Calculated properties

Q: What does r2SCAN+D3(BJ) give for NbVMo₂Se₆Te₂ in Imm2?
A: The mean density of states in a window of roughly ±0.4 eV centred on EF is 0.286 states/eV per atom, the near-EF spin polarization is -25.99 %, the maximum spin magnetic moment on a single atom is 1.413 μ_B and the ΔE_mix vs. Imm2 NbMoSe₃Te and Imm2 VMoSe₃Te is -3.309 meV/atom.

Q: What does PBEsol give for the (112̄0) surface of Li₂MgZnN₂ in R3m (3.5 Å film)?
A: The conduction band minimum below the vacuum level is 2.3 eV.

Task: estimate the HSE06 result for the (100) surface of Zr2Co2Al in Immm (4.0 Å film).
Answer: theoretical energy band gap 0.0 eV

Q: What does r2SCAN give for a copper dopant on a platinum site (10-fold site) in MoPt₂Si₃ in Pmc2₁ (1 in 8)?
A: The a-axis lattice constant is 3.463 Å, the lattice constant b is 9.195 Å, the c lattice constant is 5.503 Å, the mean dopant–neighbour distance over the 10 closest atoms is 2.638 Å and the volume change per atom is -0.759 %.

Q: What does r2SCAN give for a nitrogen dopant on a carbon site in Y₂RuAgC in P4/mmm (1 in 6)?
A: The mean density of states in a window of roughly ±0.4 eV centred on EF is 0.409 states/eV per atom.

Task: estimate the r2SCAN result for an aluminum dopant on a cobalt site (6-fold site) in Zr₄Co₇Ge₆ in Im3̄m (1 in 14).
Answer: a-axis lattice constant 7.882 Å, mean dopant–neighbour distance over the 6 closest atoms 2.614 Å and volume change per atom 2.184 %

Task: estimate the OFR2 result for a zinc dopant on an iridium site in pyrite IrO₂ (1 in 16).
Answer: mean density of states in a window of roughly ±0.4 eV centred on EF 0.597 states/eV per atom

Q: What does mBEEF give for Ca₂Y₄AlGaO₂ in I4/mmm?
A: The mean density of states in a window of roughly ±0.4 eV centred on EF is 0.431 states/eV per atom and the ΔE_mix vs. P4/mmm CaY₂AlO and P4/mmm CaY₂GaO is 0.096 meV/atom.

Q: What does HSE06 give for the (001) surface of Ru₂CoAl₂ in I4/mmm (14.0 Å film) (remark: doubtful: it includes the strain energy of another functional's geometry)?
A: The surface energy γ is 1.3 J/m².

Task: estimate the HSE06 result for neutral antisite tin on the zinc sublattice in RuZnSn₄ in I4/mcm (24-atom cell).
Answer: mean density of states in a window of roughly ±0.4 eV centred on EF 0.321 states/eV per atom

Task: estimate the TASK result for a selenium dopant on a molybdenum site in wolframite-type ZnMoO₄ (1 in 4).
Answer: theoretical max. energy gap near EF 2.547 eV and theoretical occupied-unoccupied gap 2.547 eV
In experiments on undoped ZnMoO4 (wolframite, P2/c), the band gap is 3.22 eV.

Q: What does r2SCAN+rVV10 give for a neutral vacant selenium site (site 1 of 4) in HfSnPt₂Se₈ in C2/m (24-atom cell, from the pure elements)?
A: The defect formation energy is 2.3 eV.